DFT results

wurtzite ZnO with Mg on 25% of the cation sites, with the dopants filling whole columns along c, stress-free, Zn36Mg12O48 cell, lowest unconstrained path found for polarization reversal in 48 formula units by LDA (remark: not checked against measurements) => switching barrier 61.6 meV per formula unit
ZrO2 in the polar orthorhombic Pca2_1 phase, biaxial strain -2% in the (111) film plane, domain-wall-free polarization switching through the t-phase by LDA (remark: not checked against measurements) => switching barrier 32.2 meV per formula unit, spontaneous polarization (half the charge switched along c) 60.5 μC/cm²
La-doped wurtzite Al0.67Sc0.33N with La on 12.5% of cation sites, unstressed, one Al26Sc16La6N48 SQS, +P to −P along the lowest unconstrained path located, 48 f.u. switched by r2SCAN+rVV10 (remark: not checked against measurements) => switching barrier 38.3 meV per formula unit
polar orthorhombic ZrO2 (space group Pca2_1) with compensating V_O on 1.56% of O sites and La on 6.25% of cation sites, the dopants filling adjacent cation planes normal to the b axis in turn, free of stress, Zr30La2O63 per cell, easiest unconstrained route found for 180° polarization switching in 32 formula units by LDA (remark: not checked against measurements) => switching barrier 28.6 meV per formula unit
wurtzite GaN with Zn on 8.33% of the cation sites and Nb on 4.17% of the cation sites, stress-free, one quasi-random Ga42Zn4Nb2N48 cell, uniform polarization reversal through the layered hexagonal structure by GGA-PBEsol (remark: not checked against measurements) => switching barrier 391.8 meV per formula unit, energy of the reversed state relative to the start, with the dopants left in place 2.4 meV per formula unit, spontaneous polarization (half the charge switched along c) 131.8 μC/cm²
In-doped wurtzite AlN with In on 33.3% of cation sites, (0001) layer under equibiaxial strain of +2%, one Al32In16N48 special quasi-random cell, domain-wall-free polarity inversion through the h-BN-like layered structure by LDA (remark: not checked against measurements) => switching barrier 379.6 meV per formula unit, energy of the reversed state relative to the start, with the dopants left in place -0.2 meV per formula unit, spontaneous polarization (half the charge switched along c) 118.6 μC/cm²
Al–Ga co-doped polar o-phase ZrO2 (Pca2_1) with Al on 3.12% and Ga on 3.12% of cation sites, compensated by vacancies on 1.56% of O sites, unstressed, one Zr30AlGaO63 SQS, +P to −P along the lowest unconstrained path located, 32 f.u. switched by GGA-PBEsol (remark: not checked against measurements) => switching barrier 25.4 meV per formula unit
wurtzite AlN with Y on 16.7% of the cation sites, (0001) film at 0% biaxial strain, one quasi-random Al40Y8N48 cell, uniform polarization reversal through the layered hexagonal structure by LDA (remark: not checked against measurements) => switching barrier 364.3 meV per formula unit, energy of the reversed state relative to the start, with the dopants left in place 4.8 meV per formula unit
HfO2 in the polar orthorhombic Pca2_1 phase, biaxial strain +1% in the (111) film plane, domain-wall-free polarization switching through the t-phase by GGA-PBEsol (remark: not checked against measurements) => switching barrier 75.2 meV per formula unit, spontaneous polarization (half the charge switched along c) 52.1 μC/cm²
polar orthorhombic (Pca21) ZrO2 with Cr on 6.25% of the cation sites and compensating vacancies on 1.56% of the O sites, stress-free, one quasi-random Zr30Cr2O63 cell, uniform polarization reversal through the tetragonal structure by r2SCAN+rVV10 (remark: not checked against measurements) => switching barrier 69.0 meV per formula unit, energy of the reversed state relative to the start, with the dopants left in place 29.2 meV per formula unit, spontaneous polarization (half the charge switched along c) 47.2 μC/cm²
Pca2₁ Hf0.5Zr0.5O2 with 6.25% Ti on the cation sites, Hf15Zr15Ti2O64 SQS (one configuration), (001) film strained biaxially by +2%, collective polarization reversal, anions crossing the cation planes, Pbcm-mediated by HSE06 on r2SCAN+rVV10 geometries (remark: not checked against measurements) => switching barrier 195.7 meV per formula unit
ZrO2 in the polar orthorhombic Pca2_1 structure with Ce replacing 12.5% of the cations, the dopants filling adjacent (001) cation planes of the polar phase in turn, stress-free conditions, Zr28Ce4O64 computational cell, concerted polarization reversal of the whole cell via the tetragonal state by LDA (remark: not checked against measurements) => switching barrier 9.0 meV per formula unit, energy of the reversed state relative to the start, with the dopants left in place 0.0 meV per formula unit, spontaneous polarization (half the charge switched along c) 48.2 μC/cm²
wurtzite Ga0.75Sc0.25N with Lu on 8.33% of the cation sites, stress-free, one quasi-random Ga32Sc12Lu4N48 cell, lowest unconstrained path found for polarization reversal in 48 formula units by r²SCAN (remark: not checked against measurements) => switching barrier 78.0 meV per formula unit
polar orthorhombic (Pca21) Hf0.5Zr0.5O2 with Ce on 6.25% of the cation sites, (001) film at +1% biaxial strain, one quasi-random Hf15Zr15Ce2O64 cell, uniform polarization reversal with oxygen crossing the cation planes, through Pbcm by r²SCAN (remark: not checked against measurements) => switching barrier 166.6 meV per formula unit, energy of the reversed state relative to the start, with the dopants left in place 0.1 meV per formula unit, spontaneous polarization (half the charge switched along c) 71.7 μC/cm²
polar orthorhombic (Pca21) HfO2 with Ta on 12.5% of the cation sites and compensating vacancies on 3.12% of the cation sites, stress-free, one quasi-random Hf27Ta4O64 cell, uniform polarization reversal with the polar and spacer layers swapping roles by GGA-PBEsol (remark: not checked against measurements) => switching barrier 63.1 meV per formula unit, energy of the reversed state relative to the start, with the dopants left in place -8.1 meV per formula unit, spontaneous polarization (half the charge switched along c) 55.0 μC/cm²
B-doped wurtzite GaN with B on 16.7% of cation sites, (0001) layer under equibiaxial strain of +1%, one Ga40B8N48 special quasi-random cell, domain-wall-free polarity inversion through the h-BN-like layered structure by HSE06 on r2SCAN+rVV10 geometries (remark: not checked against measurements) => switching barrier 383.7 meV per formula unit
polar orthorhombic (Pca21) ZrO2 with Sc on 6.25% of the cation sites and Ta on 6.25% of the cation sites, 0 GPa, one Zr28Sc2Ta2O64 quasirandom supercell, spatially uniform +P to −P switching, tetragonal pathway by HSE06 on r2SCAN+rVV10 geometries (remark: not checked against measurements) => switching barrier 44.6 meV per formula unit
B-doped wurtzite Al0.67Sc0.33N with B on 8.33% of cation sites, (0001)-oriented film at 0% biaxial strain, single Al28Sc16B4N48 special quasirandom structure, lowest unconstrained polarization-switching path found for 48 formula units by HSE06 on r2SCAN+rVV10 geometries (remark: not checked against measurements) => switching barrier 48.4 meV per formula unit
polar orthorhombic (Pca21) ZrO2 with In on 12.5% of the cation sites and Nb on 12.5% of the cation sites, fully relaxed at zero stress, one Zr24In4Nb4O64 special quasirandom structure, uniform switching path that exchanges the polar and spacer layers by GGA-PBEsol (remark: not checked against measurements) => switching barrier 36.6 meV per formula unit, energy of the reversed state relative to the start, with the dopants left in place 1.0 meV per formula unit, spontaneous polarization (half the charge switched along c) 53.5 μC/cm²
wurtzite ZnO with Na on 25% of the cation sites and Ga on 25% of the cation sites, stress-free, one quasi-random Zn24Na12Ga12O48 cell, uniform polarization reversal through the layered hexagonal structure by LDA (remark: not checked against measurements) => switching barrier 52.8 meV per formula unit, energy of the reversed state relative to the start, with the dopants left in place -3.4 meV per formula unit, spontaneous polarization (half the charge switched along c) 80.8 μC/cm²
Gd–Ti co-doped polar o-phase Hf0.5Zr0.5O2 (Pca2_1) with Gd on 12.5% and Ti on 6.25% of cation sites, compensated by vacancies on 3.12% of O sites, unstressed, one Hf13Zr13Gd4Ti2O62 SQS, uniform polarization inversion, SA-type oxygen displacement across the cation planes, Pbcm structure on the path by HSE06 on r2SCAN+rVV10 geometries (remark: not checked against measurements; the polar phase is strongly distorted) => switching barrier 154.1 meV per formula unit
wurtzite-type AlN, (0001) film, equibiaxial strain 0%, lowest known unconstrained path from this search for polarization switching in 48 f.u. by LDA (remark: not checked against measurements) => switching barrier 97.3 meV per formula unit
zinc- and zirconium-codoped wurtzite GaN, with 8.33% and 8.33% of cation sites occupied, respectively, 0 GPa, one Ga40Zn4Zr4N48 quasirandom supercell, spatially uniform +P to −P switching through P6_3/mmc by LDA (remark: not checked against measurements) => switching barrier 355.8 meV per formula unit, energy of the reversed state relative to the start, with the dopants left in place -0.5 meV per formula unit, spontaneous polarization (half the charge switched along c) 128.8 μC/cm²
polar orthorhombic (Pca21) HfO2 with In on 6.25% of the cation sites and Nb on 6.25% of the cation sites, unstressed, one Hf28In2Nb2O64 SQS, uniform polarization inversion, SA-type oxygen displacement across the cation planes, Pbcm structure on the path by r2SCAN+rVV10 (remark: not checked against measurements) => switching barrier 157.1 meV per formula unit, energy of the reversed state relative to the start, with the dopants left in place 1.3 meV per formula unit, spontaneous polarization (half the charge switched along c) 67.9 μC/cm²